compound	symmetry	functional	remark	bulk over shear modulus	longitudinal sound speed [km/s]	transverse sound speed [km/s]	mean sound speed [km/s]	Debye temperature [K]	minimum lattice thermal conductivity [W/(m K)]
MgRh₄Sn₃Sr₂	P-4m2	r2SCAN	metallic, and in good metals electrons carry most of the heat	2.99	4.30	2.07	2.33	248	0.60